Calculated properties

formula & space group & case & functional & remark & result \\
\hline
Al3 Ga2 In1 Sb6 & P31m & - & DFT-PBE & - & elastic Debye temperature 249.3 K \\
Re3WS4Se4 & - & sheet & MS2 & doubtful: it includes the strain energy of another functional's geometry & energy of formation -0.32 eV per atom \\
Al1 Nb1 Se2 Te2 & P$\bar{6}$m2 & - & LDA+SOC & - & calculated band gap 0.00 eV \\
tin(IV) nitride (Sn$_3$N$_4$) & I$\bar{4}$3d & - & PET-OMat-S (machine-learned potential) & - & volume 15.3 Å³ per atom \\